crystal; system; theory; remark; Q_Bader of C (ground state) [e]; Bader charge of C with the core hole (hole charge included) [e]; adsorbate's uptake of Bader electrons in response to core ionisation (overstates the charge transfer); range (max − min) of C 1s shifts over like atoms in the initial-state approximation [eV]
α-cristobalite SiO2(101) with 4.9 single silanols per nm²; "C atom (in C12H34N4Zr; bonded to 2 H, N and C; one of 4 alike) of reacted Zr(NEtMe)4 (turned into C12H34N4Zr (with H2 from the slab, on O)), coverage 0.61 per nm²"; r2SCAN on r2SCAN+rVV10 geometries; other products may be lower; 0.39; -0.72; 0.08; 0.53